Simulation summary

transition-state theory on HSE06-D3(BJ)//r2SCAN+rVV10 predicts that the reaction O-H* + SiH3Cl → O-SiH3* + HCl on amorphous HfO2 with 6.7×10¹⁴ OH/cm² (at a gas pressure of 10 Pa, in a 1.19 nm² simulation cell) (remark: r2SCAN+rVV10 missed its lab check on sticking probabilities; a lower path may exist; one patch of a glass that a learned potential made; other bonds change too) has a log10 of the net turnover frequency in s⁻¹ at 150 °C, neglecting competing reactions of -3.2, a log10 of the net turnover frequency in s⁻¹ at 250 °C, neglecting competing reactions of -2.5, a log10 of the net turnover frequency in s⁻¹ at 350 °C, neglecting competing reactions of -2.1 and a log10 of the net turnover frequency in s⁻¹ at 450 °C, neglecting competing reactions of -1.7.